{"compound": "a-SiO₂ with 4.1 F atoms/nm²", "system": "etch step (*O)SiF3 + FNO(g) → *ONO + SiF4(g) (FNO breaking the last Si-O back bond; once the site has reacted with 1 HF), at the Si that starts bonded to F at 1.56, F at 1.57, F at 1.57 and O at 1.61 Å, whose 1.61 Å bond breaks, 1.45 nm² cell", "method": "HSE06-D3(BJ)//r²SCAN+rVV10", "remark": "not checked against measurements; one patch of a glass that a learned potential made; one site of one small amorphous model; the surface is metastable, as it has a lower form", "adsorption energy before reaction (negative if bound) [eV]": -0.14, "reaction energy (from the separated reactants to the separated products) [eV]": -0.04, "reaction energy (from the separated reactants to the separated products, at the best site found) [eV]": -0.15, "reaction energy (from the separated reactants to the adsorbed products, before desorption) [eV]": -0.24, "desorption energy of the gaseous product [eV]": 0.20}
{"compound": "H-precovered InN(0001), reaction site excepted", "system": "reaction GaH(g) + NH2* → NH(GaH2)* (insertion in a surface bond) at a surface In atom, H on three top atoms in four, a neighbouring In bears H, 1.30 nm² cell", "method": "HSE06-D3(BJ)//r²SCAN+rVV10", "remark": "not checked against measurements; the surface rearranged as it relaxed", "adsorption energy before reaction (negative if bound) [eV]": -3.01, "reaction energy (from the separated reactants to the product) [eV]": -1.77}
{"compound": "Ge(110) surface with H termination", "system": "reaction AsH3(g) + H* → AsH2* + H2(g) (exchange with a surface group; the two bonds swap partners) at a surface Ge atom, 1.36 nm² cell", "method": "ωB97M-V//r²SCAN+rVV10 with a CCSD(T) cluster correction", "remark": "not checked against measurements", "adsorption energy before reaction (negative if bound) [eV]": -0.18, "reaction energy (from the separated reactants to the separated products) [eV]": -0.49, "reaction energy (from the separated reactants to the adsorbed products, before desorption) [eV]": -0.54, "desorption energy of the gaseous product [eV]": 0.05}
{"compound": "Si₀.₅Ge₀.₅(100)-(2×1), with one H on each dimer atom", "system": "etch step (*Ge)2(*GeH)SiF + HF(g) → (*Ge)2SiF2 + *GeH2 (HF breaking the Si-Ge dimer bond), at a site where one Si atom starts bonded to F at 1.61, Ge at 2.38, Ge at 2.39, Ge at 2.45 Å, 1.22 nm² cell", "method": "RPBE//r²SCAN+rVV10", "remark": "not checked against measurements; one random arrangement of the alloy", "adsorption energy before reaction (negative if bound) [eV]": -0.06, "reaction energy (from the separated reactants to the product) [eV]": -0.87}
{"compound": "dimerized Si(100)-(2×1) with one terminal Si-F bond per dimer atom", "system": "etch step (*Si)2(*SiF)SiF + HCl(g) → (*Si)2SiClF + *SiHF (HCl breaking the Si-Si dimer bond), 1.18 nm² cell", "method": "HSE06-D3(BJ)//r²SCAN+rVV10", "remark": "not checked against measurements", "adsorption energy before reaction (negative if bound) [eV]": -0.19, "reaction energy (from the separated reactants to the product) [eV]": -1.09}
{"compound": "bare m-HfO₂(001) surface", "system": "etch step *HfBr2 + HBr(g) → *HfBr2-Br + H (on 1 O) (HBr splitting its H-Br bond; once the site has reacted with 2 HBr), 1.06 nm² cell", "method": "HSE06-D3(BJ)//r²SCAN+rVV10", "remark": "not checked against measurements; the surface is metastable, as it has a lower form", "adsorption energy before reaction (negative if bound) [eV]": -0.39}
{"compound": "β-phase Si₃N₄ (0001) surface functionalized with NH₂ at 6.0 groups/nm² and NH at 6.0 groups/nm²", "system": "etch step (*N)2(*NH)SiCl + HF(g) → (*N)2(*NH)SiF + HCl(g) (HF replacing Cl), 1.50 nm² cell", "method": "HSE06-D3(BJ)//r²SCAN+rVV10", "remark": "not checked against measurements", "adsorption energy before reaction (negative if bound) [eV]": -0.47, "reaction energy (from the separated reactants to the separated products) [eV]": -0.42, "reaction energy (from the separated reactants to the adsorbed products, before desorption) [eV]": -0.81, "desorption energy of the gaseous product [eV]": 0.39}
{"compound": "(110)-oriented CuCl surface", "system": "ligand transfer Cl* + CF3COOH → CF3COO* + HCl, which hands CF3COO to a top Cu atom (originally bonded to 3 Cl), 1.60 nm² cell", "method": "RPBE//r²SCAN+rVV10", "remark": "not checked against measurements; the whole slab distorted, so it may not be the real surface", "adsorption energy before reaction (negative if bound) [eV]": 0.17, "reaction energy (from the separated reactants to the separated products, in the surface's lowest form found) [eV]": 1.01}
{"compound": "GaN(0001) with adsorbed H", "system": "reaction GaCl3(g) + H* → GaCl2* + HCl(g) (exchange with a surface group; the molecule's Cl atom bonds to the surface group's H atom, and the rest of the molecule stays on the surface) at a surface Ga atom, H on three top atoms in four, 1.05 nm² cell", "method": "rev-vdW-DF2//r²SCAN+rVV10", "remark": "not checked against measurements", "adsorption energy before reaction (negative if bound) [eV]": -1.43, "reaction energy (from the separated reactants to the separated products) [eV]": -0.90, "reaction energy (from the separated reactants to the adsorbed products, before desorption) [eV]": -1.13, "desorption energy of the gaseous product [eV]": 0.23}
{"compound": "hydrogen-covered InP(001)-(2×2) surface", "system": "reaction Si2H6(g) + H* → SiH3* + SiH4(g) (exchange with a surface group; the molecule's Si atom bonds to the surface group's H atom, and the rest of the molecule stays on the surface) at a surface P atom, one H on each dimer, 1.39 nm² cell", "method": "rev-vdW-DF2//r²SCAN+rVV10", "remark": "not checked against measurements", "adsorption energy before reaction (negative if bound) [eV]": -0.47, "reaction energy (from the separated reactants to the separated products) [eV]": -0.08, "reaction energy (from the separated reactants to the adsorbed products, before desorption) [eV]": -0.17, "desorption energy of the gaseous product [eV]": 0.09}
{"compound": "hydroxyl-terminated α-Al₂O₃(0001), 15.3 bridging OH per nm²", "system": "reaction O-H* + Ta(NMe2)5 → O-Ta(NMe2)4* + HNMe2 (first ligand exchange), 1.37 nm² cell", "method": "ωB97M-V//r²SCAN+rVV10", "remark": "not checked against measurements", "adsorption energy before reaction (negative if bound) [eV]": -0.98, "reaction energy (from the separated reactants to the separated products, at the best site found) [eV]": -1.02, "reaction energy (from the separated reactants to the adsorbed products, before desorption) [eV]": 0.18}
{"compound": "hydroxylated wurtzite ZnO(10-10), with 3.0 terminal OH, 3.0 bridging OH and 3.0 H2O per nm²", "system": "reaction O-H* + TiCl4 → O-TiCl3* + HCl (first ligand exchange), 1.34 nm² cell", "method": "r²SCAN+rVV10", "remark": "not checked against measurements; other bonds change too", "adsorption energy before reaction (negative if bound) [eV]": -1.62, "reaction energy (from the separated reactants to the separated products) [eV]": -0.97, "reaction energy (from the separated reactants to the adsorbed products, before desorption) [eV]": -1.46, "desorption energy of the gaseous product [eV]": 0.49}
{"compound": "clean silicon (001) 2×1 surface with one gallium atom just beneath the site", "system": "reaction SiH4(g) → SiH3* + H* (dissociative adsorption) at the two atoms of one dimer (bare Si and bare Si), 2.36 nm² cell", "method": "HSE06-D3(BJ)//r²SCAN+rVV10", "remark": "not checked against measurements", "adsorption energy before reaction (negative if bound) [eV]": -0.50, "reaction energy (from the separated reactants to the product) [eV]": -2.30}
{"compound": "hydroxylated anatase TiO₂(001) with 4.7 terminal OH/nm²", "system": "reaction O-Ti(OiPr)3* + O3 → O-Ti(OiPr)2(OCMe2-OOOH)* (oxidant's insertion; following O-H* + Ti(OiPr)4 → O-Ti(OiPr)3* + iPrOH; the grafted Ti is bonded to one O and one OH of the surface), 1.28 nm² cell", "method": "rev-vdW-DF2//r²SCAN+rVV10", "remark": "not checked against measurements", "adsorption energy before reaction (negative if bound) [eV]": -0.32, "reaction energy (from the separated reactants to the product) [eV]": -2.31}
{"compound": "TiC(100) at zero adsorbate coverage", "system": "etch step NF3(g) → F (on 1 Ti) + NF2 (on 1 Ti) (NF3 breaking its N-F bond), 1.21 nm² cell", "method": "rev-vdW-DF2//r²SCAN+rVV10", "remark": "not checked against measurements", "adsorption energy before reaction (negative if bound) [eV]": -0.32}
{"compound": "Pt(111), with a quarter layer of O in fcc hollows (2×2)", "system": "etch step HBr(g) → Br (on 1 Pt) + H (on 1 O) (HBr splitting its H-Br bond, starting over Pt and O), 1.07 nm² cell", "method": "r²SCAN+rVV10", "remark": "not checked against measurements; its electronic state is in doubt", "adsorption energy before reaction (negative if bound) [eV]": -0.59, "reaction energy (from the separated reactants to the product) [eV]": -1.31}
{"compound": "adsorbate-free Ge(001)-(2×1)", "system": "reaction SiH3CH3(g) → SiH2CH3* + H* (dissociative adsorption; SiH2CH3 goes to the Sn atom and H to the Ge atom) at neighbouring atoms of two dimers in one row (bare Ge and bare Sn), 2.56 nm² cell", "method": "RPBE//r²SCAN+rVV10", "remark": "not checked against measurements", "adsorption energy before reaction (negative if bound) [eV]": 0.29, "reaction energy (from the separated reactants to the product) [eV]": -0.26}
{"compound": "H-capped 4H-SiC(0001̄)", "system": "reaction SiH4(g) + H* → SiH3* + H2(g) (exchange with a surface group; the molecule's Si atom gives one of its own H atoms to the leaving group, and takes the surface's) at a surface C atom, 0.98 nm² cell", "method": "rev-vdW-DF2//r²SCAN+rVV10", "remark": "not checked against measurements", "adsorption energy before reaction (negative if bound) [eV]": -0.18, "reaction energy (from the separated reactants to the separated products) [eV]": -0.24, "reaction energy (from the separated reactants to the adsorbed products, before desorption) [eV]": -0.30, "desorption energy of the gaseous product [eV]": 0.05}